crystal & space group & functional & electron occupation of the 5p subshell per indium atom & E$_{F}$-referenced center of mass of the occupied In 5p partial DOS [eV] \\
\hline
LaMg$_{6}$In$_{6}$ & Immm & r2SCAN & 2.6 & -2.60 \\